Calculated properties

| Crystal | System | Functional | Remark | Intrinsic activation energy of the surface step, from the adsorbed reactant [eV] |
|---|---|---|---|---|
| elementary step CH<sub>3</sub>CH(CH<sub>3</sub>)OH* → CH<sub>3</sub>CH(CH<sub>3</sub>)O* + H* on the Ru(0001) surface precovered by 1.9 chd nm⁻² | 1.59 nm² cell, chd: 1,3-cyclohexadiene | RPBE//rev-vdW-DF2 | the reactant is unbound in this method, so this means little | 0.68 |